Computed values

| Formula | Symmetry | Case | measured | Method | Remark | Result |
|---|---|---|---|---|---|---|
| NaGaTe2 | P4/mmm | - | - | MACE-MPA-0 (machine-learned potential) | - | formation energy from the elements -0.32 eV/atom |
| HfVO4 | R-3m | - | - | PBEsol | - | formation energy from the elements -2.84 eV/atom |
| 8H-SiC | P63mc | - | SiC (6H, P63mc): hole mass = 1 m_e (p-type, Hall measurements) | PBE+D3(BJ) | - | hole eff. mass (directional harmonic avg.) 0.630 m0 |
| BaSrZr2O6 | Amm2 | +1.5% shear strain between [010] and [001] | - | rigid-ion Morse (force field) | doubtful | total energy per atom referenced to zero strain 1.580 meV per atom; stress in shear 2.317 GPa |
| FeCoP | Pnma | - | - | PBE | - | largest on-site spin moment 1.790 μB |
| Mo4IrPt2Ag | Pmm2 | +1.5% biaxial strain in the (001) plane | - | r2SCAN+rVV10 | - | V/N 15.5 Å³ per atom |
| Zn4InScO7 | P6_3/mmc | - | - | SevenNet-0 (machine-learned potential) | - | bulk elastic modulus 138 GPa |
| Cr4V2Si5 | Ibam | - | - | PBE | - | lattice constant a 7.361 angstrom; b 15.53 angstrom; lattice constant c 4.736 angstrom |
| InGa2AlO6 | R3 | -1.2% biaxial strain in the (0001) plane | - | revTPSS | - | electron effective mass m* 0.24 m0 |
| RuCo3Si8 | Cmmm | - | - | PBE+rVV10L | - | density of states N(E) averaged over approximately E_F ± 0.4 eV 0.402 states/eV per atom |
| Pb2ZrTiO6 | P4mm | - | - | LDA | without LO-TO splitting | highest optical phonon frequency at Γ 794 cm⁻¹ |
| BiSbTe3 | C2 | - | - | HSE06 | - | calculated direct band gap 0.923 eV |
| CaMn2PAs | P3m1 | - | - | r2SCAN+rVV10 | - | largest on-site spin moment 4.063 μB |
| Ru6Ge2Si | P-6 | +1% biaxial strain in the (0001) plane | - | PW91 | - | V/N 14.5 Å³ per atom |
| B2NAs | P-6m2 | - | - | rev-vdW-DF2 | doubtful | lattice constant c 6.713 angstrom |
| CdZn2Te3 | C2221 | - | - | revPBE+D3 | without LO-TO splitting | highest optical phonon frequency at Γ 196 cm⁻¹ |